First-principles data

Crystal	Space group	Method	Lowest optical phonon at the zone centre (negative if imaginary) [cm⁻¹]
C6Ge5Si3	Cm	r2SCAN	95.52